formula & space group & case & method & remark & result \\
\hline
orthorhombic Rb$_2$ZnO$_2$ & Ibam, no. 72 & - & PBEsol & - & lowest Γ-point phonon frequency excluding acoustic modes (imaginary reported as negative) 49.53 1/cm; orientationally averaged electronic relative permittivity ε$_r$,∞ 3.551; mean long-wavelength refractive index 1.884 \\
tetragonal BaYSb & P4/nmm, no. 129 & - & PBEsol & doubtful & phonon-induced electrical resistivity parallel to the basal plane at 300 K 216.2 micro-ohm cm; phonon-limited resistivity along the c axis at 300 K 476.9 micro-ohm cm; total EPC strength λ 1.164; electronic mean free path ℓ at 300 K 2.430 nm \\
rhombohedral KNa$_2$Au$_3$P$_2$ & R-3m, no. 166 & - & PBEsol & doubtful: the gap is so narrow that the bands may be inverted & directional harmonic mean hole mass ⟨1/m$_h$*⟩⁻¹ 0.154 m_e \\
orthorhombic Ga$_3$AlSbAs$_3$ & Pmm2, no. 25 & - & MACE-MPA-0 (machine-learned potential) & - & incompressibility 59 GPa \\
LiZnAs & R-3m & - & rVV10 & - & lowest Γ-point phonon frequency excluding acoustic modes (imaginary reported as negative) 48.40 1/cm \\
Ba2CrVSO5 & I4mm & - & r2SCAN & not the ground state & E$_f$ -2.4 eV per atom \\
tetragonal Sb$_2$O$_2$Se & I4/mmm, no. 139 & - & SevenNet-0 (machine-learned potential) & - & incompressibility 78 GPa \\
orthorhombic V$_4$NiPd & Cmmm, no. 65 & -3% biaxial strain in the (001) plane & PBEsol & - & density of states N(E) averaged over approximately E$_F$ ± 0.2 eV 1.019 states/eV per atom; E$_{strained}$ − E$_{unstrained}$ 10.20 meV/atom; average in-plane normal stress (+ tensile, − compressive) -3.698 GPa \\
monoclinic FeCoGa$_2$ & C2/m, no. 12 & - & PBEsol & - & magnetic moment 0.1 μ_B/atom \\
tetragonal MgRuGa & I4mm, no. 107 & - & HSE06 & - & lowest Γ-point phonon frequency excluding acoustic modes (imaginary reported as negative) 165.9 1/cm \\
In4P2AsSb & P-4m2 & - & r2SCAN & - & calculated band-gap energy 0.2 eV \\
monoclinic Nb$_4$VCrC$_2$N$_4$ & Cm, no. 8 & - & r2SCAN & - & atomic volume 10 Å³/atom \\
orthorhombic Ba$_2$SrO$_3$ & Cmcm, no. 63 & - & r2SCAN & - & avg. distance from Sr to its 6 NNs 2.620 Å \\
tetragonal Zr$_2$AuAl$_2$ & P4/mbm, no. 127 & - & PBEsol & - & calculated band-gap energy 0.0 eV \\
rhombohedral PbB$_2$ZrO$_6$ & R-3, no. 148 & - & SevenNet-l3i5 (machine-learned potential) & - & G$_{VRH}$ 42.16 GPa; VRH-averaged elastic modulus E 111.2 GPa; C$_{11}$ 209.4 GPa; C$_{12}$ 77.43 GPa; C$_{13}$ 74.38 GPa; C$_{33}$ 105.6 GPa \\
MgHgSe2 & I-42d & - & TM & - & calculated minimum direct band gap 1.038 eV \\